Simulation summary

When KTaI3Cl3 (R3m) is calculated with r2SCAN+rVV10 shifted to the HSE06 gap, the refractive index in the long-wavelength limit is 2.13, the high-frequency dielectric constant is 4.54, the n at 589 nm is 2.67, the Δn(λ → ∞) is 0.109, the birefringence at 589 nm is 0.493 and the photon energy hν at the 1 per micron onset of direct absorption is 1.96 eV.

When Cr4MgS8 (No. 166) is calculated with r²SCAN, the mean Mg Bader volume is 5.4 Å^3, the mean Cr Bader volume is 9.4 Å^3 and the mean S Bader volume is 24.3 Å^3.

When Au5GaIn (No. 123) is calculated with r²SCAN, the ΔE_f is -0.10 eV/atom.

We ran r²SCAN on AlInO6Ru (No. 163) and found that its resistivity × MFP, worst axis is 51.9 ×10⁻¹⁶ Ω m² and its spin polarisation of the current is 100 %.

We ran r²SCAN on RhTi4S8 (C2/m) (remark: metallic, and in good metals electrons carry most of the heat) and found that its bulk modulus divided by modulus of rigidity is 1.56, its speed of sound (longitudinal) is 6.01 km s⁻¹, its shear wave velocity is 3.53 km s⁻¹, its average speed of sound is 3.92 km s⁻¹, its Debye temp. is 447 K and its κ_L,min is 1.1 W/m-K.

When Bi2NiO6Ti (No. 14) is calculated with r2SCAN+U, the net spin moment is 0.00 μ_B/atom.

We ran r²SCAN on Sc3RhIn3Si2 (P-62m) and found that its resistivity × MFP, worst axis is 31.7 ×10⁻¹⁶ Ω m².

We ran r²SCAN on FeIrNiTi (No. 47) and found that its real part of the relative permittivity at 633 nm is 19 and its imaginary part of the dielectric function at 633 nm is 49.

We ran r2SCAN+rVV10 on BaGd2Se4 (No. 62) and found that its saturation magnetisation μ_0M_s is 0.20 T.

We ran r²SCAN on MnFeCoSi (F-43m) and found that its volume per atom is 11.2 Å3/atom.

We ran r²SCAN on the 193Ir Mössbauer spectrum of Ba3LuRuIrO9 (P63mc) and found that its Ir isomer shift δ (vs. Ir metal) is -0.65 mm/s.

When Co8FeIr2 (No. 12) is calculated with HSE06, the calculated energy band gap is 0.00 eV.

We ran r²SCAN on Pd2US4 (I41/a) and found that its stiffness coefficient c11 is 123 GPa, its stiffness coefficient c12 is 74.9 GPa, its stiffness coefficient c13 is 73.0 GPa, its stiffness coefficient c33 is 214 GPa, its stiffness coefficient c44 is 21.7 GPa and its stiffness coefficient c66 is 27.9 GPa.

We ran r²SCAN on AlBaBiO4 (No. 11) and found that its average net Bader charge per Ba atom is 1.62 e, its average net Bader charge per Bi atom is 1.81 e, its average net Bader charge per Al atom is 2.54 e and its average net Bader charge per O atom is -1.49 e.

When C22H14N4O4 (No. 2) is calculated with r2SCAN+rVV10, the electron effective mass at 13° from the b axis is 2.1 m_e, the electron effective mass m* along a direction tilted 15° from the reciprocal axis a* is 5.4 m_e and the electron effective mass at 6° from c* is 32 m_e.

We ran r2SCAN+rVV10 on Bi2La4N2Se (No. 12) and found that its shear modulus is 20.7 GPa, its Young's modulus of elasticity is 52.6 GPa, its negative ratio of transverse to axial strain is 0.27, its mass per unit volume is 6.75 g cm⁻³, its bulk modulus is 32.5 GPa and its elastic anisotropy index Aᵁ is 2.9.